First-principles data

When amorphous Ge₀.₁₅Si₀.₂Te₀.₆₅ is calculated with r2SCAN+D3 (remark: a learned potential made the glass), the theoretical band gap excluding tail states is 1.19 eV.

We ran HSE06 on amorphous Ge₀.₃₄S₀.₆₆ (remark: a learned potential made the glass) and found that its theoretical band gap excluding tail states is 2.89 eV.

We ran HSE06 on amorphous As24Ge11.5Ga11S53.5 (remark: a learned potential made the glass) and found that its theoretical band gap excluding tail states is 2.50 eV.